| Formula | Space group | System | Functional | Electron effective mass [mₑ] |
|---|---|---|---|---|
| C5H5BrIN | P21/m | - | rVV10 | 2.34 |
| C6Cl2N2S4 | P21/c | +1.2% biaxial strain in the (001) plane | rVV10 | 1.50 |